DFT results

With r2SCAN, we obtain for lanthanum manganese copper silicide (LaMnCuSi<sub>2</sub>) (I-4m2, no. 119) a Si-site V<sub>zz</sub> of -2.93 ×10²¹ V/m² and a (V<sub>xx</sub> − V<sub>yy</sub>)/V<sub>zz</sub> at the Si site of 0.89.
With r2SCAN, we obtain for Ta<sub>3</sub>V<sub>3</sub>Sn<sub>2</sub> intermetallic (R32, no. 155) a Ta-site V<sub>zz</sub> of -4.64 ×10²¹ V/m², a (V<sub>xx</sub> − V<sub>yy</sub>)/V<sub>zz</sub> at the Ta site of 0.34, a Ta quadrupolar coupling constant C<sub>Q</sub> (absolute value) of 356 MHz, a highest nuclear quadrupole resonance frequency of tantalum of 75.3 MHz, a V-site V<sub>zz</sub> of -3.03 ×10²¹ V/m² and a (V<sub>xx</sub> − V<sub>yy</sub>)/V<sub>zz</sub> at the V site of 0.29.
With r2SCAN+rVV10, we obtain for Ca<sub>2</sub>Al(OH)<sub>6</sub>I·2H<sub>2</sub>O (P1, no. 1) an Al-site V<sub>zz</sub> of 0.184 ×10²¹ V/m², a (V<sub>xx</sub> − V<sub>yy</sub>)/V<sub>zz</sub> at the Al site of 0.20, an Al quadrupolar coupling constant C<sub>Q</sub> (absolute value) of 0.651 MHz, a highest nuclear quadrupole resonance frequency of aluminum of 0.194 MHz, an I-site V<sub>zz</sub> of 6.32 ×10²¹ V/m² and a (V<sub>xx</sub> − V<sub>yy</sub>)/V<sub>zz</sub> at the I site of 0.31.
With r2SCAN+U+rVV10, we obtain for bismuth manganese chloride (BiMn<sub>2</sub>Cl<sub>8</sub>) (P-1, no. 2) a Bi-site V<sub>zz</sub> of 8.12 ×10²¹ V/m², a (V<sub>xx</sub> − V<sub>yy</sub>)/V<sub>zz</sub> at the Bi site of 0.92, a Bi quadrupolar coupling constant C<sub>Q</sub> (absolute value) of 82.9 MHz, a highest nuclear quadrupole resonance frequency of bismuth of 12.8 MHz, a Mn-site V<sub>zz</sub> of 1.36 ×10²¹ V/m² and a (V<sub>xx</sub> − V<sub>yy</sub>)/V<sub>zz</sub> at the Mn site of 0.38.
With r2SCAN+rVV10, we obtain for potassium bismuth scandium selenide (K<sub>3</sub>BiSc<sub>2</sub>Se<sub>6</sub>) (C2/m, no. 12) a Bi-site V<sub>zz</sub> of -7.66 ×10²¹ V/m², a (V<sub>xx</sub> − V<sub>yy</sub>)/V<sub>zz</sub> at the Bi site of 0.05, a Bi quadrupolar coupling constant C<sub>Q</sub> (absolute value) of 78.1 MHz, a highest nuclear quadrupole resonance frequency of bismuth of 13.0 MHz, a Sc-site V<sub>zz</sub> of 0.34 ×10²¹ V/m² and a (V<sub>xx</sub> − V<sub>yy</sub>)/V<sub>zz</sub> at the Sc site of 0.13.
Calculations on hafnium tin selenide (HfSnSe<sub>4</sub>) (C2/m, no. 12) with r2SCAN+rVV10 yield a Hf-site V<sub>zz</sub> of 7.20 ×10²¹ V/m², a (V<sub>xx</sub> − V<sub>yy</sub>)/V<sub>zz</sub> at the Hf site of 0.68, a Hf quadrupolar coupling constant C<sub>Q</sub> (absolute value) of 587 MHz, a highest nuclear quadrupole resonance frequency of hafnium of 120 MHz, a Sn-site V<sub>zz</sub> of 6.03 ×10²¹ V/m² and a (V<sub>xx</sub> − V<sub>yy</sub>)/V<sub>zz</sub> at the Sn site of 0.19.
With r2SCAN, we obtain for Sc<sub>3</sub>Mg<sub>4</sub>Au<sub>4</sub> intermetallic (Immm, no. 71) a Mg-site V<sub>zz</sub> of -1.27 ×10²¹ V/m², a (V<sub>xx</sub> − V<sub>yy</sub>)/V<sub>zz</sub> at the Mg site of 0.57, a Mg quadrupolar coupling constant C<sub>Q</sub> (absolute value) of 6.13 MHz and a highest nuclear quadrupole resonance frequency of magnesium of 1.74 MHz.
With r2SCAN+rVV10, we obtain for UY3Rb4Se8 (R-3m) an Y-site V<sub>zz</sub> of 1.42 ×10²¹ V/m² and a (V<sub>xx</sub> − V<sub>yy</sub>)/V<sub>zz</sub> at the Y site of 0.29.
Calculations on CuAgAu<sub>4</sub> intermetallic (C2/m, no. 12) with r2SCAN yield a Cu-site V<sub>zz</sub> of 0.80 ×10²¹ V/m², a (V<sub>xx</sub> − V<sub>yy</sub>)/V<sub>zz</sub> at the Cu site of 0.98, a Cu quadrupolar coupling constant C<sub>Q</sub> (absolute value) of 4.24 MHz, a highest nuclear quadrupole resonance frequency of copper of 2.44 MHz, an Ag-site V<sub>zz</sub> of -2.38 ×10²¹ V/m² and a (V<sub>xx</sub> − V<sub>yy</sub>)/V<sub>zz</sub> at the Ag site of 0.96.
Calculations on Li2Mg2RuPdSn2 (P-4m2) with r2SCAN yield a Mg-site V<sub>zz</sub> of -0.43 ×10²¹ V/m², a (V<sub>xx</sub> − V<sub>yy</sub>)/V<sub>zz</sub> at the Mg site of 0.87, a Mg quadrupolar coupling constant C<sub>Q</sub> (absolute value) of 2.06 MHz, a highest nuclear quadrupole resonance frequency of magnesium of 0.556 MHz, a Ru-site V<sub>zz</sub> of -0.66 ×10²¹ V/m² and a (V<sub>xx</sub> − V<sub>yy</sub>)/V<sub>zz</sub> at the Ru site of 0.00.
Calculations on cesium protactinium uranium sulfide (Cs<sub>2</sub>PaUS<sub>6</sub>) (Fm-3m, no. 225) with r2SCAN+rVV10 yield a Cs-site V<sub>zz</sub> of 0.00 ×10²¹ V/m², a U-site V<sub>zz</sub> of 0.00 ×10²¹ V/m², a S-site V<sub>zz</sub> of 0.164 ×10²¹ V/m², a (V<sub>xx</sub> − V<sub>yy</sub>)/V<sub>zz</sub> at the S site of 0.00, a S quadrupolar coupling constant C<sub>Q</sub> (absolute value) of 0.276 MHz and a highest nuclear quadrupole resonance frequency of sulfur of 0.138 MHz.
With r2SCAN, we obtain for Y<sub>2</sub>MnIr<sub>4</sub>Ga<sub>3</sub> intermetallic (P-4m2, no. 115) an Y-site V<sub>zz</sub> of -0.63 ×10²¹ V/m², a (V<sub>xx</sub> − V<sub>yy</sub>)/V<sub>zz</sub> at the Y site of 0.82, a Mn-site V<sub>zz</sub> of 0.65 ×10²¹ V/m², a (V<sub>xx</sub> − V<sub>yy</sub>)/V<sub>zz</sub> at the Mn site of 0.00, a Mn quadrupolar coupling constant C<sub>Q</sub> (absolute value) of 5.20 MHz and a highest nuclear quadrupole resonance frequency of manganese of 1.56 MHz.
Calculations on GdH<sub>2</sub>Cl (R-3m, no. 166) with r2SCAN+rVV10 yield a Gd-site V<sub>zz</sub> of 8.10 ×10²¹ V/m², a (V<sub>xx</sub> − V<sub>yy</sub>)/V<sub>zz</sub> at the Gd site of 0.01, a Gd quadrupolar coupling constant C<sub>Q</sub> (absolute value) of 249 MHz, a highest nuclear quadrupole resonance frequency of gadolinium of 124 MHz, a Cl-site V<sub>zz</sub> of -0.122 ×10²¹ V/m² and a (V<sub>xx</sub> − V<sub>yy</sub>)/V<sub>zz</sub> at the Cl site of 0.02.
Calculations on rhombohedral AgBiSe<sub>2</sub> (R-3m, no. 166) with r2SCAN yield a Se-site V<sub>zz</sub> of 0.22 ×10²¹ V/m² and a (V<sub>xx</sub> − V<sub>yy</sub>)/V<sub>zz</sub> at the Se site of 0.00.
With r2SCAN, we obtain for TaCrAlC (P63mc) a C-site V<sub>zz</sub> of 0.45 ×10²¹ V/m² and a (V<sub>xx</sub> − V<sub>yy</sub>)/V<sub>zz</sub> at the C site of 0.14.
Calculations on lithium calcium chromium nitride (Li<sub>4</sub>Ca<sub>3</sub>Cr<sub>2</sub>N<sub>6</sub>) (C2/m, no. 12) with r2SCAN yield a Li-site V<sub>zz</sub> of 0.19 ×10²¹ V/m², a (V<sub>xx</sub> − V<sub>yy</sub>)/V<sub>zz</sub> at the Li site of 0.67, a Li quadrupolar coupling constant C<sub>Q</sub> (absolute value) of 0.179 MHz, a highest nuclear quadrupole resonance frequency of lithium of 0.096 MHz, a Cr-site V<sub>zz</sub> of -2.78 ×10²¹ V/m² and a (V<sub>xx</sub> − V<sub>yy</sub>)/V<sub>zz</sub> at the Cr site of 0.51.